DFT results

When Ge1 Mo1 Si7 W3 (No. 8) is calculated with r2SCAN meta-GGA, the cell parameter a is 12.47 angstrom, the cell length b is 3.225 angstrom, the lattice constant c is 8.488 angstrom, the mass density is 9.312 g/cc, the nearest-neighbor distance averaged over all atoms is 2.587 angstrom and the conventional unit cell angle β is 106.7 °.
We ran DFT (PBE) on Co3 Fe2 Pt2 (No. 139) ((100)-plane biaxial strain: +1.5%) and found that its magnetic moment is 1.6 Bohr magnetons per atom.
We ran PET-OMAD-S (machine-learned potential) on C1 Hf1 N1 W1 (No. 156) and found that its atomic volume is 11 Å3/atom.
We ran mBJ on cubic BN ((001)-plane biaxial strain: +1%) and found that its calculated band-gap energy is 5.5 eV. Experimentally, unstrained BN (cubic, F-43m) has a band gap of 6.0 eV (uncertainty 0.5 eV, X-ray emission spectra).
We ran DFT-LDA on Al2 S1 Se1 (No. 187) and found that its lowest zone-center optical phonon frequency (negative if imaginary) is 29.07 cm⁻¹.
We ran RPBE on Si4 V3 Zr1 (No. 6) and found that its ΔEf is -0.5 eV/atom.
We ran PET-OMAD-S (machine-learned potential) on hexagonal Na3Sb ((0001)-plane biaxial strain: +1.5%) (remark: without LO-TO splitting) and found that its highest phonon wavenumber at q = 0 (without LO–TO splitting) is 196 cm⁻¹.
We ran MACE-MPA-0 (machine-learned potential) on a sheet of SnCl2 and found that its in-plane ⟨Y2D⟩ is 14.00 N/m.
We ran DFT (PBEsol) on Sr2TiBiO6 (P4/mmm) and found that its ΔEf is -2.4 eV/atom.
We ran DFT (PBE) on C8 Si7 Sn1 (No. 6) (sheared by +2.25% between the [010] and [001] axes) (remark: without LO-TO splitting) and found that its highest phonon wavenumber at q = 0 (without LO–TO splitting) is 896 cm⁻¹.
We ran optB88-vdW on Mg4 S1 Se3 (No. 221) and found that its atomic volume is 20 Å3/atom.
When monoclinic HfO2 (P21/c) (-2.25% biaxial strain in the (001) plane) is calculated with DFT (PBEsol), the calculated band-gap energy is 4.0 eV. Experimentally, unstrained HfO2 (monoclinic, P21/c) has a band gap of 5.8 eV.
When Al1 Cu1 Ti2 (No. 123) is calculated with DFT (PBEsol), the ΔEf is -0.3 eV/atom.
When TiTaCo6 (P4/mmm) (+1.2% uniaxial strain along [100]) is calculated with SevenNet-l3i5 (machine-learned potential), the atomic volume is 12 Å3/atom.
When Lu3AlO6 (Pm) is calculated with DFT (PBEsol), the atomic volume is 13 Å3/atom.
When B1 BeS is calculated with HSE06@PBE, the calculated Eg (direct) is 5.429 eV.